Simulation summary

HISS run on V₄Ni₂P₃(010) slab [#38], t_film = 10.5 Å finished: work function = 4.14 eV
vdW-DF-cx run on TiRuRhZn, (110)-oriented film, approximately 9 Å thick finished: work function = 4.36 eV